Computed values

| crystal | symmetry | case | functional | remark | result |
|---|---|---|---|---|---|
| reaction 2 RuCp2(g) + 3 SiH2I2(g) → Ru2Si3(s) + 10 C2H2(g) + 3 H2(g) + 3 I2(g) | - | - | ωB97M(2) with measured sublimation enthalpies and rev-vdW-DF2's formation energy of the solid | the same calculation in ωB97M-V missed its lab check | Δ_rH(298 K) 21.33 eV |
| non-crystalline In–Ga–Zn oxide with [In]:[Ga]:[Zn] = 1:3:6 | - | In atom (bonded to 5 O; 3.98 Å from the defect) at an O vacancy (charge 0; the missing O was bonded to 4 Zn; nearest metals Zn at 1.6 Å, Zn at 1.7 Å, Zn at 1.8 Å, Zn at 1.9 Å and Zn at 2.7 Å) | HSE06 on r2SCAN geometries | such values missed their lab check, which had only other elements; a learned potential made the glass; the sign means little, as η is near 1 | ¹¹⁵In quadrupole coupling C_Q (eQV_zz/h) -271 MHz |
| c-Ge (Fd-3m) at a substitutional Bi doping level of 8.1×10²⁰ cm⁻³ (atomic fraction 1.85%) | - | periodic dopants in the neutral charge state, undoped r2SCAN lattice vectors, spin-orbit effects omitted, bottom of the conduction band taken at L | HSE06 on r2SCAN geometries | this method missed its lab check; the sampled k-points may miss some valleys | optical bandgap increase of the undoped host with as many excess electrons in a homogeneous neutralizing background 0.474 eV; optical effective mass of the undoped host with the same number of electrons added in a jellium background 0.175 m_e; bare plasma energy of the jellium-doped host at the same electron density 2.53 eV |
| monoclinic HfO2 | P21/c | Li on Hf's site, charge -2, spin 1/2, about C1 symmetry, nucleus: Hf with 7 O at 2.04 to 2.22 Å, 2.21 Å from the atom with the most spin | HSE06 hybrid DFT | this charge is never the stable one; the isotropic part lacks core polarization | ¹⁷⁷Hf Fermi contact hyperfine interaction -17.7 MHz; axial part (A∥ − A_iso)/2 of the ¹⁷⁷Hf hyperfine tensor -0.75 MHz |
| HfO2 with the monoclinic P21/c structure and dual cation substitution by Al (6.25%) and P (6.25%) | - | unstressed, disorder represented by a single Hf28Al2P2O64 quasirandom cell | GGA-PBEsol | - | average clamped static dielectric constant 17.4; smallest eigenvalue of the static ε_r tensor at zero strain change 14.9; median principal value of the static relative permittivity tensor, constant strain 17.2; largest principal static relative permittivity ε^S 20.0 |
| Ag adatom on free-standing 1H-MoS2 monolayer with a θ = 21.8° 5-7 tilt GB featuring S-S bonds | - | transition state for permeation through the layer | r2SCAN+rVV10 | the path didn't fully converge | deformation energy of the sheet 2.33 eV |
| α-cristobalite SiO2(101) with 4.9 single silanols per nm² | - | etch step (*O)3Si(OH) + HF(g) → (*O)2SiF(OH) + *OH (HF breaking the Si-O back bond), 1.63 nm² cell | ωB97M-V//r2SCAN+rVV10 | r2SCAN+rVV10 missed its lab check on barriers; a higher saddle may lie on the way | activation energy from the adsorbed state 1.41 eV; E_TS relative to the separated reactants 0.78 eV; reverse barrier 0.63 eV |
| gas-phase dissociative ionization e⁻ + Se(NH2)(OiPr) → Se(OiPr) + NH2⁺ + 2 e⁻ | - | - | PBE0-D3(BJ)//ωB97X-D3(BJ) | not checked against measurements | E_th (thermochemical, 0 K) 13.62 eV |